Simulation summary

Na2O (Pn-3m), on the lattice of Ag2O | HSE06 | calculated minimum direct band gap: 1.971 eV
ordered Ge<sub>0.25</sub>Si<sub>0.75</sub>O<sub>2</sub> (Cmmm, No. 65) | PBEsol (remark: without LO-TO splitting) | highest Γ-point phonon frequency: 903 cm^-1
Hf<sub>2</sub>CoNi<sub>3</sub>Si<sub>4</sub> (C222, No. 21), +1.5% (001) biaxial strain | PBE | lattice parameter a: 5.373 Å | b-axis length: 9.840 Å | cell parameter along the c axis: 5.232 Å | ρ<sub>calc</sub>: 8.455 g/cm^3 | ⟨d<sub>NN</sub>⟩: 2.389 Å | d<sub>min</sub>(Ni–first shell): 2.275 Å
TiGeN2O (Cc), +2.25% shear strain between [001] and [100] | r2SCAN | ⟨d<sub>NN</sub>⟩: 1.802 Å | d<sub>min</sub>(O–first shell): 1.766 Å | longest O–neighbour distance in the first coordination sphere: 1.809 Å
K<sub>2</sub>La<sub>2</sub>Mn<sub>3</sub>O<sub>10</sub> (I4/mmm, No. 139) | r2SCAN | net magnetization: 0.53 μB/atom
β-HGaO<sub>2</sub> | PBE0@PBE | calculated electronic band gap: 5.36 eV [observed: HGaO2 (α, Pnma): optical gap = 5.27 eV (direct allowed transition, sol-gel dip-coated film on quartz, UV-VIS absorption)]
ordered NiSi<sub>0.25</sub>Ge<sub>0.75</sub> (Pm, No. 6), -1% (001) biaxial strain | r2SCAN | atomic volume: 12.8 Å3/atom
ordered In<sub>0.4</sub>Ga<sub>0.2</sub>Al<sub>0.4</sub>As (R3m, No. 160), -1% (11-20) biaxial strain | PBEsol | calculated minimum direct band gap: 0.216 eV